Simulation summary

Within RPBE, a (0001)-oriented surface of trigonal CoIr2 (P-3m1) (thickness t = 12.7 Å) (remark: doubtful) is found to have a net magnetic moment μ of 0.65 Bohr magnetons per atom.

A (010)-oriented surface of monoclinic CoAg2Cu (C2/m) (thickness t = 8.0 Å) was studied in DFT (PBEsol), where its density of states within about 0.2 eV of the Fermi energy equals 0.830 states/eV per atom, its degree of spin polarisation around EF equals -60.86 % and its maximum spin magnetic moment on a single atom equals 1.731 μB.

The (110) surface of NbNO (I41md) (9.7 Å film) was studied in DFT (PBE), where its surface formation energy equals 1.29 J/m^2.

A (110)-oriented surface of δ′-dititanium nitride (thickness t = 7.3 Å) was studied in DFT (PBE), where its density of states within about 0.2 eV of the Fermi energy equals 0.934 states/eV per atom.

Within DFT (PBEsol), lead-site antimony in tetragonal BaPbTi2O6 (I4mm) (1 out of 4) (remark: doubtful) is found to have a substitutional energy of 0.92 eV.

A (11-20)-oriented surface of rhombohedral PbCdTe2 (R-3m) (thickness t = 4.4 Å) was studied in DFT (PBEsol), where its VBM depth below vacuum equals 4.92 eV.

Within vdW-DF-C09, a sheet of LuLaTe6 (Amm2) (1 layer) is found to have a calculated VBM–CBM gap of 0.00 eV.

Within r2SCAN+rVV10, a (001)-oriented surface of orthorhombic Pd2Ga (Pnma) (thickness t = 7.8 Å) (remark: doubtful: it includes the strain energy of another functional's geometry) is found to have a surface formation energy of 1.84 J/m^2.